DFT results

RPA@r²SCAN gives wolframite-type indium vanadate (remark: doubtful: it includes the strain energy of another functional's geometry) a formation energy of -2.1 eV per atom. WC predicts that In3Al2As2P3 (Imm2) (remark: doubtful: it includes the strain energy of another functional's geometry) has a formation energy of -0.3 eV per atom. LDA gives Mg2Ga (P63/mmc) a formation energy of 0.0 eV per atom. Experimentally, Mg2Ga (P-62c) has a formation enthalpy of -35.1 kJ/mol (referred to solid Mg and solid Ga). LDA gives MgLaPtAu (R3m) (remark: doubtful: it includes the strain energy of another functional's geometry) a formation energy of -0.8 eV per atom. vdW-DF-cx gives SrLaZn2Sb2 (P-3m1) a formation energy of -0.7 eV per atom. AM05 predicts that AuAg4In3 (P-6m2) (remark: doubtful: it includes the strain energy of another functional's geometry) has a formation energy of 0.0 eV per atom. PET-OMAD-S (machine-learned potential) gives Ca4AsSe2Cl (I4/mmm) a formation energy of -1.9 eV per atom. HSE06 gives HfZrMn2Fe2P4 (C222) a formation energy of -0.4 eV per atom. SevenNet-0 (machine-learned potential) gives CuInSiGeO6 (R3) a formation energy of -1.5 eV per atom. HSE06 predicts that In2BNSb2 (Cm) has a formation energy of 0.1 eV per atom. PBEsol gives ordered In0.75Al0.25As (P3m1) a formation energy of -0.2 eV per atom. PET-OMat-S (machine-learned potential) gives ordered MnIn0.5Al0.5 (P4/mmm) a formation energy of 0.0 eV per atom. r²SCAN+SOC predicts that Zr3InB4 (Pmmm) has a formation energy of -0.8 eV per atom. TPSS gives Ba3GaO (Pm-3m) a formation energy of -1.2 eV per atom. r²SCAN gives HgSn2ZnTe4 (C2/m) a formation energy of -0.2 eV per atom. RPA@r²SCAN gives MoNiCu2 (P4mm) a formation energy of 0.1 eV per atom. PBEsol gives TiIr2In (Fm-3m) a formation energy of -0.5 eV per atom. HSE06 predicts that Sr2Zn3Al5 (P-4m2) (remark: doubtful: it includes the strain energy of another functional's geometry) has a formation energy of -0.3 eV per atom. PET-OMat-S+D3(BJ) (machine-learned potential) predicts that La3H3I2ClBr3 (Cm) has a formation energy of -1.8 eV per atom. r²SCAN+D3(BJ) gives CsLiGeF6 (P312) a formation energy of -3.0 eV per atom. r²SCAN+SOC predicts that stannite copper zinc germanium sulfide (remark: doubtful: it includes the strain energy of another functional's geometry) has a formation energy of -0.6 eV per atom. r²SCAN predicts that Ga2Al3PSb4 (R3m) has a formation energy of -0.3 eV per atom. TM predicts that calcium disulfide (CaS2) (Cmcm) has a formation energy of -1.4 eV per atom. PBEsol gives LaTi2Ga2 (I4/mmm) a formation energy of -0.4 eV per atom.